## Ag1 Cd1 Y2 (P4/mmm, #123)
HISS results
DOS near EF (about ±0.2 eV): 0.540 states/eV per atom
Fermi velocity averaged over the Fermi surface: 5.752 10⁵ m/s

## MgIn2P2 (R-3m)
r2SCAN+rVV10 results
DOS near EF (about ±0.2 eV): 0.050 states/eV per atom

## Ca2 Cu1 In1 P2 (P-6m2, #187), with the lattice vectors of Ca2AuCuP2
r²SCAN results
DOS near EF (about ±0.2 eV): 0.426 states/eV per atom

## Cu2 Pb1 Se4 Zn1 (I-4, #82), pressure: 2 GPa
optB88-vdW results
DOS near EF (about ±0.2 eV): 0.273 states/eV per atom

## S3 Sn1 Te1 Zr1 (P3m1, #156)
r²SCAN results
DOS near EF (about ±0.2 eV): 0.135 states/eV per atom

## As2 Eu1 Mg2 (P-3m1, #164)
r²SCAN results
DOS near EF (about ±0.2 eV): 0.963 states/eV per atom
spin polarization near the Fermi level: 99.84 %
maximum atom-resolved spin moment: 6.547 μB

## La1 Mg3 (Pm-3m, #221)
r²SCAN results
DOS near EF (about ±0.2 eV): 1.101 states/eV per atom
Fermi velocity averaged over the Fermi surface: 3.483 10⁵ m/s
isotropically averaged Drude plasma energy: 4.018 eV
directionally averaged resistivity–mean free path product: 13.14 10⁻¹⁶ Ω m²

## Al1 Ca1 Mg1 (P-62m, #189)
rSCAN results
remark: doubtful
DOS near EF (about ±0.2 eV): 0.513 states/eV per atom